ordered In0.75Al0.25Sb [P3m1, trigonal], (11-20)-oriented surface, 11.3 Å thick film by DFT (r2SCAN) -> surface energy σ 0.39 J/m^2
SrSn2Ge2 [P-3m1] by hybrid DFT (HSE06) -> N(E) within ~0.2 eV of EF 0.218 states/eV per atom
TiPdAl [P63/mmc], (10-10) surface, 11.5 Å film by DFT (PBEsol) -> surface energy σ 2.16 J/m^2
HgP2 [Pna2_1, orthorhombic], (100)-oriented surface, 9.8 Å thick film by DFT (PBEsol) -> E_vac − E_VBM 4.84 eV